First-principles data

Q: What does HSE06 give for NiVO4 (C2/c)?
A: The computed Eg^dir is 2.04 eV.

Task: estimate the r2SCAN result for InZr3N2 (P63/mmc).
Answer: γ (most stable face and termination, N-rich limit) 1.57 J/m² and WF of the most easily formed facet in its most stable termination at the nitrogen-rich chemical potential limit 3.40 eV

Task: estimate the HSEsol result for Rb24SrCd7I40 (I-4m2).
Answer: computed electronic band gap Eg with SOC included 3.41 eV, ρ 4.20 g/cm³ and energy above the lowest-energy combination of other phases 30 meV/atom

Task: estimate the r2SCAN result for In2AlN3 (Cmc21).
Answer: mean atomic volume 13.7 Å³ per atom